First-principles data

Compound & Functional & Remark & Result \\
\hline
Te49S35Sb16 glass & r2SCAN with HSE06's shift & a learned potential made the glass & refractive index n at λ = 1550 nm 4.048 \\
SiO2-TiO2 glass (molar ratio 80:20) & r2SCAN+rVV10 & a learned potential made the glass; the cells have voids & harmonic c_V at 100 K 0.264 J g⁻¹ K⁻¹; harmonic c_V at 150 K 0.409 J g⁻¹ K⁻¹; harmonic c_V at 200 K 0.531 J g⁻¹ K⁻¹; harmonic c_V at 250 K 0.632 J g⁻¹ K⁻¹; harmonic c_V at room temperature 0.717 J g⁻¹ K⁻¹; harmonic c_V at 400 K 0.844 J g⁻¹ K⁻¹ \\